Calculated properties

Formula & Symmetry & Case & Functional & Remark & Result \\
\hline
BaSrCoVO$_6$ & F-43m, cubic & - & PBEsol & - & G$_{VRH}$ 105.0 GPa; VRH Young's modulus 265.1 GPa; largest normal-mode wavenumber at the simulation cell's Brillouin-zone center 716.6 cm-1; Poisson's ratio (Voigt–Reuss–Hill average) 0.262; longitudinal acoustic velocity (polycrystalline average) 7.122 km/s; speed of sound (shear waves, polycrystal) 4.043 km/s \\
Pt5Au & P4/mmm & (110) surface, 9.9 Å film & HSE06 & - & calculated energy gap 0.00 eV \\
Hf4Mn & I4/m & - & r2SCAN & - & calculated energy gap 0.00 eV \\
WAl$_5$ & P6$_3$22, hexagonal & point defect Mn$_{W}$, 1 out of 6 & TM & - & N(E) within ~0.4 eV of E$_F$ 0.221 states/eV per atom \\
orthorhombic ordered CuIn$_{0.25}$Ga$_{0.25}$Al$_{0.5}$S$_2$ & Amm2 & - & HSE06 & - & calculated energy gap 2.00 eV \\
(10-10)-oriented ScNi$_3$Ga$_2$ surface & P6$_3$/mmc, hexagonal & 3.5 Å slab & SCAN+rVV10 & doubtful: it includes the strain energy of another functional's geometry & surface energy σ 2.13 J/m2 \\
Ca2Ta2O7 & C2/m & - & r²SCAN+rVV10 & - & calculated largest E$_g$ near the Fermi energy 5.151 eV; calculated HOMO-LUMO energy gap ΔE$_{HL}$ 5.151 eV \\
Ba$_2$PdCuN & P4/mmm, tetragonal & point defect Cl$_{N}$, 1 out of 6 & r2SCAN & - & cell length a 5.706 Å; c lattice constant 3.816 Å; average nearest-neighbor distance at the 2-coordinate dopant site 2.248 Å; per-atom volume change ΔV/V$_0$ 5.485 % \\
Y$_2$Ti$_2$Ga$_2$B & C2/m, monoclinic & - & r²SCAN+rVV10 & - & average volume per atom 19.9 Å^3/atom \\
MgCu$_3$Zn$_9$ & P-1, triclinic & neutral point defect V$_{Zn}$ (14-fold site), calculated in a cell of 26 atoms & HSE06 & - & N(E) within ~0.4 eV of E$_F$ 0.178 states/eV per atom \\
Ba$_2$OsInO$_6$ & Fm-3m, cubic & point defect K$_{Ba}$, 1 out of 6 & r2SCAN & not the ground state & total spin moment m$_s$ of the cell 8 Bohr magnetons; max. atomic spin moment m$_s$ 1.487 Bohr magnetons \\
(010)-oriented Li$_5$NBr$_2$ surface & Immm, orthorhombic & 12.0 Å slab & PBEsol & - & electron affinity χ 1.84 eV \\